Calculated properties

| Formula | Case | Method | Remark | Segregation energy from a substitutional site in bulk NiAl (negative if bound) [eV] |
|---|---|---|---|---|
| Cl on the Ni sublattice at the Σ7 (321)[-111] symmetric tilt GB of CsCl-ordered NiAl | solute on the Ni site 0.4 Å away from the interface plane, boundary area of 0.92 nm² per solute atom | r2SCAN | not checked against measurements; the solute relaxes over 1 Å off that site | -1.58 |
| Cu replacing Ni at the coincidence interface of NiAl(110) with O-terminated α-quartz SiO2(0001) | solute in place of Ni, 1.3 Å away from the interface plane, areal density one solute per 1.74 nm², 15:8 cell matching, rotation angle 30°, SiO2 in-plane strains of 2.9% and 0.8% | r2SCAN | not checked against measurements; an idealized interface, with no sites tried inside the SiO2; the partner has distorted | -0.71 |